Computed values

Within hybrid DFT (HSE06), marcasite FeS2 [Pnnm] is found to have a calculated direct gap Eg,dir of 2.728 eV.
Within PBE0@PBE, Hf3ZrS6Se2 [Cm] (+2.4% biaxial strain in the (100) plane) is found to have a calculated direct gap Eg,dir of 2.337 eV.
monoclinic Ga2AlPAs2 [C2] (+0.75% biaxial strain in the (001) plane) was studied in DFT (PBEsol), where its calculated direct gap Eg,dir equals 1.133 eV.
monoclinic Al4SiO8 [C2/m] (at 1.5 GPa) was studied in rev-vdW-DF2, where its calculated direct gap Eg,dir equals 4.825 eV. Experimentally, Al4SiO8 (mullite, Pbam) at ambient pressure has a band gap of 7.7 eV (single crystal, 2:1-mullite).
thortveitite-type In2Si2O7 was studied in hybrid DFT (HSE06), where its calculated direct gap Eg,dir equals 4.767 eV.
Within WC, orthorhombic Cs2ZnS2 [Ibam] (+4.5% biaxial strain in the (001) plane) is found to have a calculated direct gap Eg,dir of 2.696 eV.
Within vdW-DF-C09, Sn2GeSiO8 [Pmmm] (+0.8% uniaxial strain along [100]) is found to have a calculated direct gap Eg,dir of 0.611 eV.
Within vdW-DF-cx, monoclinic GaAlN2 [C2/m] is found to have a calculated direct gap Eg,dir of 2.219 eV.